DFT results

formula	symmetry	theory	magnetisation [T]	spin polarisation at Fermi level [%]
YbAgS2	I41/amd	r2SCAN	0.093	-84